Within r2SCAN-L, monoclinic Cu2SeSnTe3Zn (space group Cm) (under biaxial strain of +3% in the (001) plane) is found to have a DOS near E_F (about ±0.2 eV) of 0.075 states/eV per atom.
orthorhombic ordered Sn1.5Si1.5Pb (space group Amm2) was studied in r2SCAN+SOC, where its DOS near E_F (about ±0.4 eV) equals 0.134 states/eV per atom.